Simulation summary

- Ba4MgAgSn4 (Cm), under +2.25% shear between [100] and [010]: MACE-MPA-0 (machine-learned potential) strain energy 0.897 meV/atom, shearing stress 0.363 GPa
- Hf4MnCu (P4/mmm), +0.5% [100] uniaxial strain: PET-OMat-S (machine-learned potential) strain energy 0.200 meV/atom, tension-positive uniaxial stress 0.726 GPa
- Cu2CdSnTe4 (I-42m), +2.4% biaxial (110) strain at constant perpendicular cell length: MACE-MPA-0 (machine-learned potential) strain energy 10.21 meV/atom, mean in-plane stress (negative in compression) 2.067 GPa
- NaCl3 (R-3m), +0.5% uniaxial strain along [1-100]: vdW-DF-cx strain energy 0.027 meV/atom, tension-positive uniaxial stress 0.054 GPa
- scandium orthotantalate (Cmmm), +2% [010] uniaxial strain: PBEsol strain energy 3.644 meV/atom, tension-positive uniaxial stress 5.143 GPa
- zinc blende Si0.5Ge0.5, [001] axis strained by -3.6%, remaining dimensions unchanged: GFN1-xTB (tight binding) strain energy 11.29 meV/atom, tension-positive uniaxial stress -4.409 GPa
- beta-UCdO4, [001] axis strained by +2.4%, remaining dimensions unchanged: PET-MAD-S 1.6 (machine-learned potential) strain energy 8.499 meV/atom, tension-positive uniaxial stress 7.644 GPa
- GaBPAs (R3m), +1.2% biaxial strain parallel to (0001): PET-MAD-S 1.6 (machine-learned potential) strain energy 3.613 meV/atom, mean in-plane stress (negative in compression) 2.766 GPa
- Co4Ag3 (R-3m), +0.75% uniaxial strain along [11-20]: EAM (force field) strain energy 0.317 meV/atom, tension-positive uniaxial stress 0.979 GPa
- Ti4N5 (I4/m), +5.4% shear strain between [110] and [001]: GFN1-xTB (tight binding) strain energy 9.290 meV/atom, shearing stress 5.834 GPa
- W5Co (Cmmm), -1.5% [100] uniaxial strain: HSE06 (remark: doubtful) strain energy 4.485 meV/atom, tension-positive uniaxial stress -6.315 GPa
- AgHg2GaTe4 (I-42m), -1.5% biaxial strain parallel to (001): r2SCAN strain energy 2.025 meV/atom, mean in-plane stress (negative in compression) -0.659 GPa
- InAlWO6 (P-31c), +2.4% biaxial strain parallel to (11-20): PBEsol strain energy 10.56 meV/atom, mean in-plane stress (negative in compression) 6.505 GPa
- Ti3Ru3IrPt2Sn3 (Imm2), [100] axis strained by +2.25%, remaining dimensions unchanged: MACE-MPA-0 (machine-learned potential) strain energy 5.982 meV/atom, tension-positive uniaxial stress 5.049 GPa
- Cd2Al2Se3Te2 (P-3m1), +1.5% biaxial strain in the (0001) plane: PET-MAD-S 1.6+D3(BJ) (machine-learned potential) strain energy 3.626 meV/atom, mean in-plane stress (negative in compression) 1.418 GPa
- In2Al6As6BiSb (Cm), under +1.5% shear between [100] and [010]: r2SCAN strain energy 0.529 meV/atom, shearing stress 0.432 GPa
- Mg4Sn3 (Immm), under +5.4% shear between [100] and [010]: PET-OMAD-S (machine-learned potential) strain energy 2.662 meV/atom, shearing stress 0.692 GPa
- NbPt3 (P2_1/m), -3.6% biaxial (010) strain at constant perpendicular cell length: PET-OMat-S (machine-learned potential) strain energy 82.59 meV/atom, mean in-plane stress (negative in compression) -25.44 GPa
- VGe2 (P6222), -2% biaxial strain in the (0001) plane: PBEsol strain energy 12.82 meV/atom, mean in-plane stress (negative in compression) -7.320 GPa
- Ag3Cu5 (P2/m), +1.5% biaxial strain parallel to (001): PET-OMat-S (machine-learned potential) strain energy 1.192 meV/atom, mean in-plane stress (negative in compression) 0.860 GPa
- CoNi7B4 (Amm2), +2% [001] uniaxial strain: SevenNet-0 (machine-learned potential) strain energy 2.735 meV/atom, tension-positive uniaxial stress 4.936 GPa
- ordered In0.875Ga0.125Sb (P-4m2), +0.8% [110] uniaxial strain: PBEsol strain energy 0.199 meV/atom, tension-positive uniaxial stress 0.272 GPa
- Lu3AlO6 (Cmc2_1), +3.6% biaxial (100) strain at constant perpendicular cell length: PET-OMAD-S (machine-learned potential) strain energy 22.96 meV/atom, mean in-plane stress (negative in compression) 7.211 GPa
- HfZrTa4Mo2C6 (Pm), -0.75% biaxial strain in the (010) plane: MACE-MPA-0 (machine-learned potential) strain energy 2.296 meV/atom, mean in-plane stress (negative in compression) -3.967 GPa
- moganite (silicon(IV) oxide), +1.6% biaxial strain parallel to (010): PBEsol strain energy 0.727 meV/atom, mean in-plane stress (negative in compression) 1.047 GPa
- PdPt4Ni3 (I4/mmm), +0.5% biaxial strain in the (110) plane: EAM (force field) strain energy 0.594 meV/atom, mean in-plane stress (negative in compression) 1.438 GPa
- TcCuF6 (R-3), +1.5% biaxial strain parallel to (0001): SevenNet-0 (machine-learned potential) strain energy 0.345 meV/atom, mean in-plane stress (negative in compression) 0.254 GPa
- Ni3ZnO7 (R-3), -1% biaxial strain parallel to (0001): r2SCAN strain energy 2.442 meV/atom, mean in-plane stress (negative in compression) -3.713 GPa
- 3R-MoSe2 (R3m), +2% uniaxial strain along [0001], other dimensions held: PET-OMat-S+D3(BJ) (machine-learned potential) strain energy 1.180 meV/atom, tension-positive uniaxial stress 0.941 GPa
- ordered Sn0.75Ge0.25O2 (Immm), -2.4% biaxial strain parallel to (001): PBEsol (remark: doubtful: two programs disagree under PBEsol) strain energy 25.60 meV/atom
- 2H-MoTe2 (P63/mmc), +6.75% shear strain between [1-100] and [0001]: r²SCAN+rVV10 strain energy 5.642 meV/atom, shearing stress 0.773 GPa
- CuAgHgSnTe4 (I-4), +2.25% biaxial strain parallel to (001): r2SCAN strain energy 7.115 meV/atom, mean in-plane stress (negative in compression) 1.627 GPa